DFT results

[HSE06 on r²SCAN geometries] amorphous 1:3:6 indium-gallium-zinc oxide, O atom (bonded to 4 Zn; 3.11 Å from the defect) at interstitial H (charge -1; as H on metal; nearest metals Zn at 1.7 Å, Zn at 1.7 Å, Ga at 2.9 Å, Zn at 3.1 Å and Ga at 3.4 Å) (remark: such values missed their lab check; a learned potential made the glass; usually not the lowest form at this charge): NQCC C_Q for ¹⁷O = 2.35 MHz
[LAK on r²SCAN geometries] amorphous 2:1:3 indium-gallium-zinc oxide, O atom (bonded to 2 In and 1 Zn; 3.20 Å from the defect) at interstitial H (charge +1; as a hydroxyl; nearest metals Zn at 2.2 Å, Zn at 2.4 Å, Zn at 2.4 Å, Zn at 2.5 Å and Zn at 3.2 Å) (remark: such values missed their lab check; a learned potential made the glass; includes a lasting rearrangement of the glass): NQCC C_Q for ¹⁷O = 3.50 MHz
[LAK on r²SCAN geometries] amorphous 2:3:1 indium-gallium-zinc oxide, O atom (bonded to 1 In and 2 Ga; 3.60 Å from the defect) at interstitial H (charge +1; as a hydroxyl; nearest metals Ga at 2.4 Å, Ga at 2.5 Å, In at 2.7 Å, Ga at 2.9 Å and Ga at 3.0 Å) (remark: such values missed their lab check; a learned potential made the glass): NQCC C_Q for ¹⁷O = 4.25 MHz
[LAK on r²SCAN geometries] amorphous Ga-Zn mixed oxide with a molar Ga-to-Zn ratio of 1:1, O atom (bonded to 2 Ga and 1 Zn at 1.82 to 1.95 Å) (the lower in coupling of 2 such), defect-free, melt-quenched sample 6 (remark: such values missed their lab check; a learned potential made the glass): NQCC C_Q for ¹⁷O = 5.26 MHz
[r²SCAN with semicore states] amorphous In-Zn mixed oxide with a molar In-to-Zn ratio of 1:2, O atom (bonded to 1 In and 3 Zn at 1.90 to 2.24 Å), defect-free, melt-quenched sample 7 (remark: such values missed their lab check; a learned potential made the glass): NQCC C_Q for ¹⁷O = 3.57 MHz
[HSE06 on r²SCAN geometries] amorphous In-Ga-Zn oxide (In:Ga:Zn = 5:1:3), O atom (bonded to 2 In and 2 Zn; 3.43 Å from the defect) at interstitial H (charge -1; as a hydroxyl; nearest metals Zn at 2.5 Å, Zn at 2.8 Å, In at 2.8 Å, In at 2.8 Å and Zn at 2.8 Å) (remark: such values missed their lab check; a learned potential made the glass; it may ionize in a larger cell; metals trap two of the electrons, and in HSE06 such forms are almost never as stable as charge +1; includes a lasting rearrangement of the glass; the sign means little, as η is near 1): NQCC C_Q for ¹⁷O = 2.50 MHz
[r2SCAN] amorphous In-Zn mixed oxide with a molar In-to-Zn ratio of 2:1, O atom (bonded to 1 In and 3 Zn; 3.11 Å from the defect) at an O vacancy holding one H (charge -1; as H on metal; the missing O was bonded to 2 In and 2 Zn; nearest metals Zn at 1.8 Å, In at 1.8 Å, Zn at 2.3 Å, In at 2.3 Å and Zn at 3.3 Å) (remark: such values missed their lab check; a learned potential made the glass; the structure isn't a minimum in HSE06; it may ionize in a larger cell; metals trap two of the electrons, and in HSE06 such forms are almost never as stable as charge +1): NQCC C_Q for ¹⁷O = 1.35 MHz, EFG asymmetry parameter η = 0.54
[LAK on r²SCAN geometries] amorphous In-Ga oxide (In:Ga = 2:1), O atom (bonded to 2 In and 2 Ga; 3.65 Å from the defect) at an O vacancy (charge 0; the missing O was bonded to 2 In and 1 Ga; nearest metals Ga at 1.6 Å, In at 2.0 Å, In at 2.6 Å, In at 3.1 Å and In at 3.4 Å) (remark: such values missed their lab check; a learned potential made the glass): NQCC C_Q for ¹⁷O = -2.20 MHz
[LAK on r²SCAN geometries] amorphous In-Ga-Zn oxide (In:Ga:Zn = 3:2:1), O atom (bonded to 2 In and 1 Ga at 1.83 to 2.14 Å), defect-free, quenched sample 6 (remark: such values missed their lab check; a learned potential made the glass): NQCC C_Q for ¹⁷O = 4.47 MHz
[HSE06 on r²SCAN geometries] amorphous In-Ga-Zn oxide (In:Ga:Zn = 4:1:1), O atom (bonded to 4 In; 2.99 Å from the defect) at an O vacancy with one H 3.5 Å away (charge -1; as H on metal; the missing O was bonded to 2 In and 1 Ga; the metals nearest to the vacant site are In at 1.7 Å, In at 1.8 Å, In at 2.1 Å, In at 3.0 Å and In at 3.6 Å) (remark: such values missed their lab check; a learned potential made the glass; it may ionize in a larger cell; metals trap two of the electrons, and in HSE06 such forms are almost never as stable as charge +1): NQCC C_Q for ¹⁷O = 2.19 MHz
[HSE06 on r²SCAN geometries] amorphous 1:1:2 indium-gallium-zinc oxide, O atom (bonded to 1 Ga and 2 Zn; to 2 Ga and 1 Zn without the defect; 3.57 Å from the defect) at an O vacancy with one H 2.1 Å away (charge -1; as H on metal; the missing O was bonded to 2 Ga and 1 Zn; the metals nearest to the vacant site are Ga at 1.4 Å, Ga at 1.4 Å, Zn at 2.1 Å, In at 3.1 Å and Zn at 3.1 Å) (remark: such values missed their lab check; a learned potential made the glass; metals trap two of the electrons, and in HSE06 such forms are almost never as stable as charge +1; the sign means little, as η is near 1): NQCC C_Q for ¹⁷O = -4.67 MHz
[HSE06 on r²SCAN geometries] amorphous Ga-Zn oxide (Ga:Zn = 1:2), O atom (bonded to 1 Ga and 3 Zn; 2.68 Å from the defect) at an O vacancy holding one H (charge +1; as H on metal; the missing O was bonded to 3 Ga; nearest metals Ga at 1.8 Å, Ga at 1.9 Å, Ga at 2.5 Å, Zn at 3.4 Å and Zn at 3.6 Å) (remark: such values missed their lab check; a learned potential made the glass; includes a lasting rearrangement of the glass): NQCC C_Q for ¹⁷O = -2.65 MHz